| Crystal | Symmetry | System | Theory | Remark | Result | measured |
|---|---|---|---|---|---|---|
| Au7Si | Fm-3m | - | r2SCAN | - | N(E) within ~0.2 eV of EF 0.264 states/eV per atom | - |
| hexagonal MoZnN2 | P6_3mc, No. 186 | (10-10) biaxial strain, ε = +1% | r2SCAN+rVV10 | - | N(E) within ~0.2 eV of EF 0.021 states/eV per atom; energy difference ΔE with respect to the unstrained lattice 3.889 meV atom⁻¹; mean in-plane stress σ∥ (positive = tensile) 5.859 GPa | - |
| InAuSn | F-43m | - | PBEsol | - | N(E) within ~0.2 eV of EF 0.346 states/eV per atom; mean Fermi velocity ⟨vF⟩ 10.66 10⁵ m/s; Hill-averaged shear modulus GH 16.95 GPa; Young's modulus (Voigt–Reuss–Hill average) 47.30 GPa; elastic stiffness c11 99.81 GPa; elastic stiffness c12 62.98 GPa | - |
| rhombohedral Ti2WV2 | R-3m, No. 166 | - | vdW-DF-cx | - | N(E) within ~0.2 eV of EF 1.485 states/eV per atom | - |
| orthorhombic RuTaSi | Cmcm, No. 63 | lattice parameters set to TaCoSi values | BLYP | - | N(E) within ~0.2 eV of EF 0.753 states/eV per atom | - |
| TiIr4Al3 | I4/mmm | - | r2SCAN | - | N(E) within ~0.2 eV of EF 0.294 states/eV per atom; Hill-averaged shear modulus GH 119.9 GPa; Young's modulus (Voigt–Reuss–Hill average) 310.0 GPa; elastic stiffness c11 392.5 GPa; elastic stiffness c12 172.4 GPa; elastic stiffness c13 196.2 GPa | - |
| tetragonal SnNiCu | P4/nmm, No. 129 | - | HSE06 | - | N(E) within ~0.2 eV of EF 0.377 states/eV per atom | - |
| trigonal PdZrTe4 | P-3m1, No. 164 | - | OFR2 | - | N(E) within ~0.2 eV of EF 0.300 states/eV per atom | - |
| CdPtSn2O6 | Cmmm | +0.75% uniaxial strain along [001] | r2SCAN+SOC | - | N(E) within ~0.2 eV of EF 0.067 states/eV per atom | - |
| trigonal Zn2PtY3 | P-3m1, No. 164 | lattice parameters set to Sc3PtZn2 values | r2SCAN+D3(BJ)-ATM | - | N(E) within ~0.2 eV of EF 0.512 states/eV per atom | - |
| orthorhombic Cu2NiSc3 | Cmmm, No. 65 | (001) biaxial strain, ε = +3% | LDA | - | N(E) within ~0.2 eV of EF 0.747 states/eV per atom | - |
| tetragonal Ru2LaSrGe2 | P4mm, No. 99 | - | AM05 | - | N(E) within ~0.2 eV of EF 0.739 states/eV per atom | - |
| rhombohedral YCaSeS | R3m, No. 160 | - | HSE06 | - | N(E) within ~0.2 eV of EF 0.305 states/eV per atom; mean Fermi velocity ⟨vF⟩ 6.926 10⁵ m/s | - |
| cubic AgPd7 | Fm-3m, No. 225 | - | PBEsol | doubtful | N(E) within ~0.2 eV of EF 1.527 states/eV per atom | - |
| cubic Hf3TaC4 | Pm-3m, No. 221 | - | LDA | - | N(E) within ~0.2 eV of EF 0.197 states/eV per atom | - |
| hexagonal Pt2Ge | P6_3/mmc, No. 194 | - | r2SCAN | - | N(E) within ~0.2 eV of EF 0.437 states/eV per atom | - |
| Mg3La | P63/mmc | - | rev-vdW-DF2 | - | N(E) within ~0.2 eV of EF 0.882 states/eV per atom | - |
| PdNiSi2 | Pmn21 | on the lattice of CoNiSi2 | optB86b-vdW | - | N(E) within ~0.2 eV of EF 0.266 states/eV per atom | - |
| Sc4TiC4 | I4/m | - | LDA | - | N(E) within ~0.2 eV of EF 0.637 states/eV per atom | - |
| α′-FeCo | - | - | r2SCAN-L | - | N(E) within ~0.2 eV of EF 0.679 states/eV per atom; mean Fermi velocity ⟨vF⟩ 4.175 10⁵ m/s; spin polarization near the Fermi level -56.74 %; maximum local spin moment 2.851 μ_B | ordered moment 2.8 μB (for Fe, ordered alloy, approximate, neutron diffraction and magnetization) |
| WMoSi4 | P4/mmm | - | SCAN+rVV10 | - | N(E) within ~0.2 eV of EF 0.067 states/eV per atom | - |
| rhombohedral IrLa | R-3m, No. 166 | lattice parameters set to LaCo values | MS-PBEl | - | N(E) within ~0.2 eV of EF 0.757 states/eV per atom; mean Fermi velocity ⟨vF⟩ 3.584 10⁵ m/s | - |
| monoclinic TiHfTe4 | P2/m, No. 10 | at 6 GPa | rVV10 | - | N(E) within ~0.2 eV of EF 0.385 states/eV per atom | - |
| trigonal Pt3SSe3Te2 | P3m1, No. 156 | - | r2SCAN | - | N(E) within ~0.2 eV of EF 0.233 states/eV per atom | - |
| LuRuIn5 | P4/mmm | - | PBEsol | - | N(E) within ~0.2 eV of EF 0.395 states/eV per atom; Hill-averaged shear modulus GH 38.49 GPa; Young's modulus (Voigt–Reuss–Hill average) 100.1 GPa; elastic stiffness c11 142.2 GPa; elastic stiffness c12 40.82 GPa; elastic stiffness c13 65.51 GPa | - |
| tetragonal Cu2As | P4/nmm, No. 129 | - | HSE06 | - | N(E) within ~0.2 eV of EF 0.279 states/eV per atom | - |
| tetragonal W5Nb3 | I-4m2, No. 119 | - | PBEsol | - | N(E) within ~0.2 eV of EF 0.457 states/eV per atom; Hill-averaged shear modulus GH 113.4 GPa; Young's modulus (Voigt–Reuss–Hill average) 298.5 GPa; elastic stiffness c11 412.7 GPa; elastic stiffness c12 219.3 GPa; elastic stiffness c13 177.2 GPa | - |
| orthorhombic W3TaN4 | Cmm2, No. 35 | - | r2SCAN | - | N(E) within ~0.2 eV of EF 0.439 states/eV per atom | - |
| TaAs | Immm | - | HSE06 | - | N(E) within ~0.2 eV of EF 0.424 states/eV per atom; mean Fermi velocity ⟨vF⟩ 5.869 10⁵ m/s | - |
| tetragonal Nb2Ge3 | I4/mmm, No. 139 | - | r2SCAN+SOC | - | N(E) within ~0.2 eV of EF 0.464 states/eV per atom | - |
| TiW2 | P-3m1 | - | AM05 | - | N(E) within ~0.2 eV of EF 1.043 states/eV per atom; mean Fermi velocity ⟨vF⟩ 3.866 10⁵ m/s | - |
| tetragonal Al4ZnIr5 | P4/mmm, No. 123 | - | LDA | - | N(E) within ~0.2 eV of EF 0.128 states/eV per atom | - |